the C interstitial near the SiO2/4H-SiC(11-20) interface (0.9 Å into the 4H-SiC from interface 1, bonded to 1 C + 2 Si at charge +2, bonded to 1 C + 3 Si at charge -2) was studied in HISS (remark: one site in one model; a lower state of another sort isn't counted; the defect moves or rebonds away from this site; the same calculation in HSE06 missed its lab check), where its transition level above valence band of 4H-SiC (+1/0) equals 0.98 eV.